Calculations on the Ag_Ti defect in rhombohedral TiMo₄ (space group R3̄m) (sublattice concentration 1/7) with r2SCAN yield a lattice constant a of 4.445 Å, a lattice constant c of 13.72 Å, a mean distance from the doped site to its 14 nearest neighbours of 2.925 Å and a change in volume per atom of 0.224 %.